Calculated properties

- NH$_{2}$-functionalized (101) face of α-cristobalite SiO$_{2}$ (4.9 groups/nm²), band of the Si-N stretch of NH bonded to Hf and Si (mixed with the motion of the slab's own bonds; one mode per cell) at the reacting site after the step N-H* + HfCl4 → N-HfCl3* + HCl, in-plane cell area of 1.6 nm²: DFT-PBEsol (remark: such values missed their lab check in r2SCAN+rVV10; one of several forms of this termination; the product may have lower forms) harmonic wavenumber 917 cm-1
- bare Si(001)-2×1, band of the Si-O stretch of OH bonded to Si (mixed with the motion of the slab's own bonds; bend of OH bonded to Si; the higher in wavenumber of 2 such; one mode per cell) at the reacting site after the step H2O(g) → OH* + H* (at the two atoms of one dimer (bare Si and bare Si)), in-plane cell area of 2.4 nm²: DFT-PBEsol (remark: the product may have lower forms) harmonic wavenumber 860 cm-1